Computed values

1. tetragonal Cu₂MgSiTe₄ (space group I-42m): r2SCAN+rVV10 shifted to the HSE06 gap RI at 589 nm (polarization ⊥ c) 3.51, c-axis refractive index at 589 nm 3.78
2. C7H15NO3 (space group P21): r2SCAN+rVV10 shifted to the HSE06 gap refractive index n along [010] at λ = 589 nm 1.57, 589 nm refractive index for polarization 24° off the c-axis 1.58, RI at 589 nm (vibration direction 32° from a) 1.62
3. Y4Ga2O9 (space group P21/c): r2SCAN shifted to the HSE06 gap RI at 589 nm (vibration direction 24° from a) 1.86, 589 nm refractive index for polarization 42° off the c-axis 1.87, refractive index n along [010] at λ = 589 nm 1.89
4. orthorhombic GdFe(CN)₆·4H₂O (space group Cmcm): r2SCAN+rVV10 shifted to the HSE06 gap n (E ∥ a, λ = 589 nm) 1.70, refractive index n along [010] at λ = 589 nm 1.68, c-axis refractive index at 589 nm 1.68
5. monoclinic Cs₂Li₂PaS₄ (space group C2/m): r2SCAN+rVV10 shifted to the HSE06 gap 589 nm refractive index for polarization 4° off the c-axis 2.08, refractive index n along [010] at λ = 589 nm 2.16, n(589 nm) nearly ⊥ bc 2.19
6. tetragonal Sr₃CrO₅ (space group I4/mcm): r2SCAN+U shifted to the HSE06 gap RI at 589 nm (polarization ⊥ c) 1.93, c-axis refractive index at 589 nm 2.00
7. monoclinic sodium indium tungstate (space group P2/c): r2SCAN shifted to the HSE06 gap refractive index n along [010] at λ = 589 nm 2.09, 589 nm refractive index for polarization 31° off the c-axis 2.13, RI at 589 nm (vibration direction 32° from a) 2.15
8. trigonal rubidium hexafluorostannate (space group P-3m1): r2SCAN shifted to the HSE06 gap RI at 589 nm (polarization ⊥ c) 1.46, c-axis refractive index at 589 nm 1.45
9. monoclinic copper metaphosphate (space group C2/c): r2SCAN shifted to the HSE06 gap refractive index at 589 nm normal to the bc plane 1.57, refractive index n along [010] at λ = 589 nm 1.64, c-axis refractive index at 589 nm 1.67
10. RbKIrF6 (space group P312): r2SCAN shifted to the HSE06 gap RI at 589 nm (polarization ⊥ c) 1.48, c-axis refractive index at 589 nm 1.46
11. tetragonal Mg₁₄NiMnO₁₆ (space group P4/mmm): r2SCAN+U shifted to the HSE06 gap RI at 589 nm (polarization ⊥ c) 1.74, c-axis refractive index at 589 nm 1.76
12. trigonal BaCu₂GeSe₄ (space group P3₁21): r2SCAN+rVV10 shifted to the HSE06 gap RI at 589 nm (polarization ⊥ c) 3.27, c-axis refractive index at 589 nm 3.28